## decomposition of surface-bound MoCl4 to surface-bound MoCl3 and Cl on Mo(110) already carrying 5.3 Cl adatoms per nm², simulation cell of 1.12 nm² in the surface plane
rev-vdW-DF2 results
remark: the layer rearranges into a higher form than its reference, and a lower one may exist; further bonds break past the saddle
Mo–Cl distance in the transition state, breaking bond: 3.03 angstrom
imaginary frequency of the transition state (magnitude, rigid slab): 55 cm-1
net Bader charge on the adsorbate in the activated complex: -1.34 e
ΔZPE‡ (forward): -0.02 eV

## the reaction MoCl5* + H* → MoCl4* + HCl* on Si-terminated hexagonal MoSi2(10-11)
rev-vdW-DF2 results
remark: the surface itself rearranges; the saddle is only one stage's, and another may be higher; DFT didn't follow the whole path
Mo–Cl distance in the transition state, breaking bond: 3.29 angstrom
Cl–H distance in the transition state, forming bond: 1.31 angstrom
imaginary frequency of the transition state (magnitude, rigid slab): 108 cm-1
net Bader charge on the adsorbate in the activated complex: -1.28 e
ΔZPE‡ (forward): -0.02 eV